Simulation summary

SiH4 adsorbed on hydroxylated tetragonal SrTiO3(001), SrO-terminated, with 3.3 OH bridging two Sr and 3.3 lattice OH per nm², non-dissociative adsorption, θ = 0.83 nm⁻² by r2SCAN+rVV10 (remark: the real surface's reconstruction is left out; the surface is metastable, as it has a lower form) → shortest bond from adsorbate H to surface Sr 2.53 Å, shortest bond from adsorbate Si to surface O 1.80 Å, largest change in Si-H bond length on adsorption 0.119 Å